Calculated properties

ωB97M-V//ωB97X-D3(BJ) run on gaseous PtBr(CO)⁺, singlet, cation of: bromo(carbonyl)platinum finished: S–T gap E_triplet − E_singlet (without ZPVE) = 0.26 eV
HSE06 on r2SCAN geometries run on a-InGaZnO4 cooled at a rate of 3 × 10¹² K/s, O atom (bonded to 1 In, 1 Ga and 2 Zn; to 1 In, 1 Ga and 1 Zn without the defect; 3.73 Å from the defect) at an O vacancy holding two H (charge 0; as two H on metals; the missing O was bonded to 2 In, 1 Ga and 1 Zn; nearest metals Ga at 1.7 Å, Zn at 2.0 Å, In at 2.2 Å, In at 2.6 Å and Zn at 3.3 Å) (remark: such values missed their lab check; a learned potential made the glass) finished: C_Q(¹⁷O) = -2.61 MHz
a collision-limit estimate on CCSD(T)//PBE0-D3(BJ) run on gas-phase reaction SeHPh → SeH + Ph (remark: not checked against measurements) finished: log10(k∞,max/s⁻¹) at 200 °C = -17.0, log10(k∞,max/s⁻¹) at 300 °C = -11.0, log10(k∞,max/s⁻¹) at 400 °C = -6.8
DFT-LDA run on Hf0.5Zr0.5O2:Ti (Pca2₁, Ti on 6.25% of cation sites), (111) layer biaxially strained by +2%, one Hf15Zr15Ti2O64 quasirandom cell, no configurational averaging (remark: not checked against measurements) finished: lattice parameter a = 5.239 Å, b = 5.015 Å, c lattice parameter = 5.026 Å
RPBE//rev-vdW-DF2 run on CH2CHOH on Ru(0001) (remark: the same calculation in rev-vdW-DF2 missed its lab check) finished: adsorption energy (negative values indicate binding) = -0.42 eV, formation energy relative to CH4(g), H2O(g) and H2(g) = 2.74 eV
ωB97M-V//ωB97X-D3(BJ) run on gaseous BH2(OSiMe3), name: (trimethylsiloxy)borane (remark: not checked against measurements) finished: vertical ionization energy = 10.30 eV, adiabatic ionization potential = 9.54 eV
scalar-relativistic ωB97M-V run on Be + Hg system (two neutral atoms in free space), lowest electronic state found, relative to the separated-atom limit (remark: not checked against measurements) finished: pair potential V(r) at r = 0.45 Å = 722.6 eV, pair potential V(r) at r = 0.5 Å = 534.1 eV, pair potential V(r) at r = 0.6 Å = 310.6 eV, pair potential V(r) at r = 0.7 Å = 190.5 eV, pair potential V(r) at r = 0.8 Å = 118.3 eV, pair potential V(r) at r = 0.9 Å = 74.30 eV
PBEsol ΔSCF on r2SCAN geometries run on monoclinic hafnium dioxide in P2_1/c, interstitial Ag, charge +3, atom: Hf with 7 O at 2.02 to 2.25 Å and 1 Ag at 2.63 Å, 2.6 Å from the defect (remark: such values missed their lab check, which had only other elements; the frozen core may make Hf's shifts 10 to 20% too large) finished: Hf 4f core-level shift relative to the perfect crystal = 0.68 eV
transition-state theory on r2SCAN+rVV10 run on amorphous Al2O3 with 7.2 OH/nm², reaction W(CO)6 → W(CO)5* + CO at a full inhibitor layer of (dimethylamino)trimethylsilane (bound by SiMe3(NMe2) + H* → SiC3H9* + C2H7N; 2.7 per nm²), 1.11 nm² supercell, gas pressure 10 Pa (remark: not checked against measurements; one patch of a glass that a learned potential made; the slab has a lower form; with estimated vibrations) finished: log10(r_net / s⁻¹) per site at 150 °C, competing reactions neglected = -28.1, log10(r_net / s⁻¹) per site at 250 °C, competing reactions neglected = -22.9, log10(r_net / s⁻¹) per site at 350 °C, competing reactions neglected = -19.3
HSE06 (partly with r2SCAN force constants) + T-matrix and Boltzmann transport run on 4H-silicon carbide in P6_3mc, Cr incorporated on the C sublattice, Cr_C at the k site of the 4H polytype, relaxed off-site to a vacancy-interstitial-like geometry, q = +1, 3 unpaired electrons, 1×10²⁰ defects cm⁻³, without phonon-carrier scattering, isotropic average (remark: the same calculation in r2SCAN missed its lab check on dopants that give free carriers; the defect's scattering is probably a little low; leaves out scattering by the defect's spin or reorientation; from a small supercell, whose images affect the defect strongly) finished: κ_lat at 300 K with boundary scattering (L = 20 nm) = 21.8 W/(m K), κ_lat at 300 K with boundary scattering (L = 100 nm) = 40.7 W/(m K), κ_lat at 300 K with boundary scattering (L = 1000 nm) = 67.5 W/(m K)
hybrid DFT (HSE06) run on diamond cubic silicon in Fd-3m, In substitutional adjacent to a Zn substitutional, charge 0, spin 1/2, about Cs symmetry, nucleus: Si with 3 Si at 2.32 to 2.36 Å and 1 In at 2.54 Å, 4.56 Å from the atom with the most spin, mean of 2 alike (remark: the cell is far too small for this state) finished: spin density integrated over the atom's Voronoi cell = 0.043 electrons, site-projected net spin of s character (PAW sphere) = 0.001 electrons, p-projected spin magnetization within the atom's PAW sphere = 0.019 electrons, integrated d spin density inside the atomic PAW sphere = 0.001 electrons
optB86b-vdW on r2SCAN geometries run on cubic copper (Cu) in Fm-3m, molybdenum impurity atoms dissolved (remark: the same calculation in r2SCAN missed its lab check on differences between solutes) finished: equilibrium activation energy for diffusion by the vacancy mechanism, relative to its most stable site = 2.00 eV
r2SCAN+rVV10 run on single Al adatom on suspended graphene with one C vacancy, biaxially stretched by 4%, as adsorbed (remark: this method missed its lab check) finished: out-of-plane distance from the centre plane of the sheet = 0.48 Å
optB88-vdW//rev-vdW-DF2 run on cyclo[C(CH3)(SiH3)CHCHCHCH]* → MeCp* + SiH3* on Si-terminated PtSi(011) (b < a < c) (remark: not checked against measurements) finished: reaction energy with each species adsorbed separately = -0.57 eV
HSE06 on r2SCAN geometries run on amorphous phase of In-Ga-Zn-O with 2:1:2 cation stoichiometry, Zn atom (bonded to 4 O; 3.38 Å from the defect) at an O vacancy (charge 0; the missing O was bonded to 1 In, 1 Ga and 2 Zn; nearest metals Zn at 1.6 Å, Ga at 1.8 Å, Zn at 1.8 Å, In at 2.9 Å and Zn at 3.4 Å) (remark: such values missed their lab check; a learned potential made the glass) finished: nuclear quadrupole coupling constant C_Q of ⁶⁷Zn = 36.6 MHz
HSE06 ΔSCF on r2SCAN+rVV10 geometries run on dried amorphous SiO2 substrate with exposed, strained silicon sites and 1.4 × 10¹⁴ free OH groups per cm², O atom (in CO2; bonded to C, and to Si of the surface) of reacted CO2 (inserted into a surface Si-O bond), surface concentration Γ = 0.69 nm⁻² (remark: not checked against measurements; one small patch, and a learned potential made the glass; the surface is metastable, as it has a lower form; other products may be lower) finished: O 1s core-level shift (CLS) from the line of O bound to C in gas-phase CO2 = -2.42 eV